formula & symmetry & case & functional & result \\
\hline
CuAlSSe & I212121 & tin incorporated on the aluminum sublattice (Sn_Al), 1 out of 8 & DFT (r2SCAN) & a-axis lattice constant 5.472 angstrom; b lattice parameter 5.475 angstrom; cell parameter along the c axis 10.92 angstrom; average bond length at the dopant site (4 nearest neighbors) 2.632 angstrom; lattice volume change on a per-atom basis 2.634 % \\
SnSSe & I212121 & arsenic incorporated on the selenium sublattice (As_Se), doped with 10% arsenic & hybrid DFT (HSE06) & a-axis lattice constant 5.984 angstrom; b lattice parameter 6.229 angstrom; cell parameter along the c axis 10.16 angstrom; average bond length at the dopant site (2 nearest neighbors) 2.623 angstrom; lattice volume change on a per-atom basis -0.642 % \\